* CoAuS₂ (space group P6₃/mmc), at 600 K: DFT-r2SCAN κL ∥ a (within one 100 nm grain) 11 W/mK, b-axis κph within one 100 nm crystallite 11 W/mK, grain-interior phonon thermal conductivity parallel to c at 100 nm grain size 6.8 W/mK
* GeS (space group P2₁/m), at 300 K: r2SCAN+rVV10 κL ∥ a (within one 100 nm grain) 2.4 W/mK, b-axis κph within one 100 nm crystallite 6.3 W/mK, grain-interior phonon thermal conductivity parallel to c at 100 nm grain size 1.4 W/mK
* Eu3As2S8 (space group R-3c), at 300 K: r2SCAN+rVV10 κL ∥ a (within one 100 nm grain) 0.30 W/mK, b-axis κph within one 100 nm crystallite 0.30 W/mK, grain-interior phonon thermal conductivity parallel to c at 100 nm grain size 0.55 W/mK
* VSiO3 (space group C2/c), at 300 K: r2SCAN+U κL ∥ a (within one 100 nm grain) 9.9 W/mK, b-axis κph within one 100 nm crystallite 8.4 W/mK, grain-interior phonon thermal conductivity parallel to c at 100 nm grain size 14 W/mK
* CuCdGaS₃ (space group Cm), at 300 K: DFT-r2SCAN κL ∥ a (within one 100 nm grain) 2.4 W/mK, b-axis κph within one 100 nm crystallite 3.9 W/mK, grain-interior phonon thermal conductivity parallel to c at 100 nm grain size 2.3 W/mK
* GaSiAsSe (space group P3m1), at 300 K: r2SCAN+rVV10 κL ∥ a (within one 100 nm grain) 16 W/mK, b-axis κph within one 100 nm crystallite 16 W/mK, grain-interior phonon thermal conductivity parallel to c at 100 nm grain size 0.90 W/mK
* Cu2ZnSiSe4 (space group I-4), at 300 K: DFT-r2SCAN κL ∥ a (within one 100 nm grain) 2.3 W/mK, b-axis κph within one 100 nm crystallite 2.3 W/mK, grain-interior phonon thermal conductivity parallel to c at 100 nm grain size 2.1 W/mK
* Sm₂O₂Se (space group P3̄m1), at 300 K: DFT-r2SCAN κL ∥ a (within one 100 nm grain) 9.7 W/mK, b-axis κph within one 100 nm crystallite 9.7 W/mK, grain-interior phonon thermal conductivity parallel to c at 100 nm grain size 5.9 W/mK